Simulation summary

dissociative ionization of gaseous TaO(OH)₂ by electron impact to give TaO(OH) + OH⁺ + 2 e⁻
functional: r2SCAN-D4//ωB97X-D3(BJ)
remark: not checked against measurements
thermochemical threshold at 0 K: 18.58 eV

the gas-phase dissociation TiCp(NMe2) → Ti(NMe2) + Cp
functional: ωB97M-V//ωB97X-D3(BJ)
remark: not checked against measurements; a ground state's spin is unsure
BDE(0 K): 4.37 eV

methyl-terminated amorphous SiO₂ with residual OH (2.8 Si-CH₃ and 1.4 OH per nm²), a model of SiOCH, bis(tert-butylimido)bis(dimethylamido)molybdenum adsorbed, 1.45 nm² supercell
functional: transition-state theory on ωB97M-V//r2SCAN+rVV10
remark: not checked against measurements; one patch of a glass that a learned potential made; the slab may have a lower form
activation energy of non-dissociative desorption at 250 °C (Arrhenius): 1.01 eV
decadic logarithm of the molecular desorption rate constant in s⁻¹ at 150 °C: 8.1
decadic logarithm of the molecular desorption rate constant in s⁻¹ at 250 °C: 10.4
decadic logarithm of the molecular desorption rate constant in s⁻¹ at 350 °C: 12.0
decadic logarithm of the molecular desorption rate constant in s⁻¹ at 450 °C: 13.1

clean RuAl(110) surface, surface Ru atom (bonded to 6 Al and 4 Ru, and to C of the adsorbate; level with the adsorbate-free surface's top heavy atom; one of 2 alike) beside reacted CF (split into C (on Al and Ru) and F (on Al and Ru)), θ = 1.00 nm⁻²
functional: r2SCAN ΔSCF on r2SCAN+rVV10 geometries
remark: its lab check passed, but had no case like this; other products may be lower
XPS chemical shift of Ru 3d5/2 from the substrate component: 0.51 eV
Ru 3d5/2 XPS shift due to initial-state effects, measured from the substrate's own peak: 0.44 eV
relaxation contribution to the Ru 3d5/2 chemical shift with respect to the substrate peak: 0.07 eV

gas-phase reaction ReEt(CO)5 → ReEt(CO)4 + CO
functional: a collision-limit estimate on r2SCAN-D4//PBE0-D3(BJ)
remark: not checked against measurements
log10 of the upper-bound first-order rate constant (s⁻¹) in the high-pressure limit at 200 °C: 2.5
log10 of the upper-bound first-order rate constant (s⁻¹) in the high-pressure limit at 300 °C: 5.1
log10 of the upper-bound first-order rate constant (s⁻¹) in the high-pressure limit at 400 °C: 6.9

H interstitial in amorphous Ga-Zn-O (Ga:Zn = 1:5), 28 sampled electron trap sites, E_F at the CBM
functional: HISS
remark: a learned potential made the glass
fraction of sites with stable charge state +1: 86 %
fraction of sites with stable charge state -1: 14 %

the gas-phase dissociative ionization e⁻ + YI2(OH) → YI(OH)⁺ + I + 2 e⁻
functional: r2SCAN-D4//ωB97X-D3(BJ)
remark: not checked against measurements
thermochemical threshold at 0 K: 9.94 eV

amorphous indium-gallium oxide (1:1 In:Ga), Ga atom (bonded to 4 O at 1.81 to 1.89 Å) (the higher in coupling of 2 such), defect-free, melt-quenched sample 2
functional: r2SCAN with semicore states
remark: such values missed their lab check; a learned potential made the glass
C_Q(⁷¹Ga): 23.2 MHz